Simulation summary

gaseous cyclo[CH(SiI3)CHCHCHCH] by PBE0-D3(BJ) → d_min(Si-I) 2.430 Å, max. Si-I bond length 2.44 Å, Si-C internuclear distance 1.89 Å, d_min(C-H) 1.080 Å, max. C-H bond length 1.09 Å, d_min(C-C) 1.350 Å